Computed values

1. gaseous BiH2(nPr): PBE0-D3(BJ) Bi-H distance (centre to ligand) 1.790 Å, Bi-C distance (centre to ligand) 2.261 Å, intrinsic atomic orbital charge on the central Bi 0.41 e, Bader charge on the central Bi 0.85 e
2. gaseous BiH2Ph: PBE0-D3(BJ) Bi-H distance (centre to ligand) 1.788 Å, Bi-C distance (centre to ligand) 2.238 Å, intrinsic atomic orbital charge on the central Bi 0.44 e, Bader charge on the central Bi 0.90 e